Computed values

- Mo2C (space group #60), Ti diffusion by exchange with a vacancy, on the Mo site, paired with a V_Mo, axes a < c < b, rich limits from the pure elements or spontaneous vacancy formation, competing phases ignored: RPBE on r2SCAN geometries (remark: the same calculation in r2SCAN missed its lab check; diffusion in real samples may be far faster) activation energy of diffusion with equilibrium vacancies (Mo-rich) 5.05 eV, activation energy of diffusion with equilibrium vacancies (C-rich) 4.78 eV
- β-Si3N4(0001) with NH2 and NH coverages of 6.0 and 6.0 nm⁻², band of the N-H stretch of NH bonded to two Si (one mode per cell) at the reacting site after the step N-H* + HfCl4 → N-HfCl3* + HCl, computational cell 1.5 nm² in area: PBEsol (remark: not checked against measurements; the product may have lower forms; rough, from few k-points) infrared intensity (per cell, summed over both in-plane directions) 15 km/mol
- gas-phase dissociative electron attachment e⁻ + BCl2(NEt2) → BCl2 + NEt2⁻: CCSD(T)//ωB97X-D3(BJ) (remark: not checked against measurements) thermochemical threshold energy at 0 K 4.68 eV
- ordered In0.5Ga0.5As, primary Ga recoil, CuAu ordered zinc-blende supercell of 144 atoms at 0 K, atom with 4 As bonds kicked with 8.29 eV along [-0.75 1 0.93], 65° off the nearest bond direction, passing within 2.0 Å of the In atom 3.6 Å ahead, single trajectory: RPBE on r2SCAN geometries (remark: not checked against measurements) energy stored in the relaxed damage 3.88 eV
- O interstitial in amorphous Ga-Zn-O (Ga:Zn = 5:1), relative to (1/2)O2 with EF at the CB minimum, site whose relaxed q = 0 state is a peroxy group, bonds in Å: first O to Ga 1.98 and Zn 2.02, second O to Ga 1.89 and Zn 2.06: HSE06 (remark: a learned potential made the glass; not checked against measurements, and a related check on crystals missed; a single hole may be bound too weakly; one site in one model) formation energy (charge -1) -0.24 eV
- MoCl5* on bixbyite In2O3(111) fluorinated with 3.4 bridging F per nm², coverage 0.56 per nm², reacted: split into MoOCl4 (with O from the surface, on F and In) and Cl (on In), 1 Mo-Cl bond opened: ωB97M-V//r2SCAN+rVV10 (remark: not checked against measurements; other products may be lower) reactive adsorption energy from the gas (negative if exothermic) -4.21 eV
- hydroxylated monoclinic HfO2(-111) surface with terminal and bridging OH densities of 2.3 and 2.3 nm⁻², respectively, reaction Cr(CO)6 → Cr(CO)5* + CO (neutral ligand's displacement), slab model with a 1.31 nm² lateral cell: ωB97M-V//r2SCAN+rVV10 (remark: not checked against measurements; the barrier may be largely the molecule's release from another site) transition-state energy (relative to the separated reactants) 0.53 eV, reverse barrier (from the adsorbed products) 1.15 eV
- one Ta atom on free-standing monolayer h-BN with a single B vacancy, at 2% biaxial tension: rev-vdW-DF2 on r2SCAN+rVV10 geometries (remark: the same calculation in r2SCAN+rVV10 missed its lab check) binding energy (at its deepest site, against the free atom, positive if bound) 11.83 eV, energy relative to the free atom (at the transition state for passing through) -11.28 eV, energy relative to an adatom on the pristine sheet (at its deepest site) -11.03 eV, energy relative to an adatom on the pristine sheet (at the transition state for passing through) -10.48 eV
- Ta2N (space group #162), point defect C_i, kick-out configuration with C on the N site, in equilibrium with 1 bar CH4 and 1 bar H2, provided no compound precipitates: r2SCAN+rVV10 on rescaled r2SCAN geometries (remark: not checked against measurements; the lowest interstitial has a host atom off its site, which may take a high barrier to reach; in the undisturbed crystal it would dissolve less, bind to vacancies more strongly and perhaps move faster; beyond the dilute limit, so only a formal value) log10 of the solubility in C atoms per host atom (100 °C) -1.1, log10 of the solubility in C atoms per host atom (400 °C) 1.7, log10 of the solubility in C atoms per host atom (800 °C) 3.3
- IrF6 adsorbed on Ir(211) precovered with 7.3 O per nm², 1.09 nm² cell: RPBE//rev-vdW-DF2 (remark: the same calculation in rev-vdW-DF2 missed its lab check on clean surfaces; the layer rearranges into a higher form than its reference, and a lower one may exist; an adsorbed state may be short-lived; it binds differently on the clean surface) change in adsorption energy from the clean surface (positive if weaker) 1.79 eV
- ordered Hf0.5Zr0.5O2 (space group #7), Mg_Hf–La_Hf complex, polar orthorhombic phase, Hf and Zr in alternate (001) planes, charge 0, spin 1/2, about C1 symmetry, nucleus: La with 8 O at 2.20 to 2.98 Å, part of the defect, 4.46 Å from the atom with the most spin: HSE06 (remark: a lower, rearranged state exists; the isotropic part lacks core polarization) principal ¹³⁹La hyperfine value (smallest in size) -0.21 MHz, principal ¹³⁹La hyperfine value (middle in size) -0.35 MHz, principal ¹³⁹La hyperfine value (largest in size) 1.08 MHz
- adsorbate-free GaP(110), etch step *PH + HBr(g) → Br (on 1 Ga) + *PH-H (HBr splitting its H-Br bond; once the site has reacted with 1 HBr), periodic surface cell, 1.25 nm² in area: rev-vdW-DF2//r2SCAN+rVV10 (remark: not checked against measurements) reaction energy (from the separated reactants to the product) -0.59 eV
- diamond cubic Si (space group Fd-3m), interstitial Si, net spin 1 μB at charge +1 and 0 μB at charge 0, in a metastable form at charge +1: HISS (remark: one charge is never the lowest (negative U); one vibration describes it poorly; from an extrapolated curve; such barriers missed their lab check, and real ones can be far lower) classical capture barrier from the configuration-coordinate curves (electron capture at charge +1) 0.35 eV, classical capture barrier from the configuration-coordinate curves (hole capture at charge 0) 0.07 eV
- ZnEt2 adsorbed on hydroxylated tetragonal SrTiO3(001), SrO-ended, with 3.3 OH that bridge two Sr and 3.3 lattice OH per nm², associative (non-dissociative) adsorption at 0.83 nm⁻²: r2SCAN+rVV10 (remark: the real surface's reconstruction is left out; the surface is metastable, as it has a lower form; a bond of the surface opens) deformation energy of the surface 0.58 eV, deformation energy of the adsorbate 0.99 eV, interaction energy of the deformed adsorbate and surface -3.39 eV, nonlocal dispersion term of the adsorption energy -0.53 eV
- Cu (space group #225), Mn-F complex formed by replacing two Cu atoms with one Mn and one F, 108-site supercell, 4.00 Å apart on lattice sites 3.57 Å apart, no shared host neighbours: RPBE on rescaled r2SCAN geometries (remark: the same calculation in r2SCAN missed its lab check on indium's pairs in Cu and Ag) binding energy (positive if they attract) -0.011 eV
- Mn-for-Sc substitution at the CSL interface of Al3Sc(111) and Ti-terminated TiN(111), A = 0.87 nm² per solute, coincidence lattice of 1:4 surface meshes, azimuthal rotation 0°, TiN strained by -3.4% and -3.4%: r²SCAN (remark: not checked against measurements; an idealized interface, with no sites tried inside the TiN) segregation energy from a substitutional site in bulk Al3Sc (negative if bound) (most stable site) -0.88 eV